Simulation summary

W3Sn (space group Pm-3n); HSE; ΔE_f 0.40 eV/atom
Ta4ZrRh (space group P4/mmm); PBEsol+SOC (remark: doubtful: it includes the strain energy of another functional's geometry); ΔE_f -0.10 eV/atom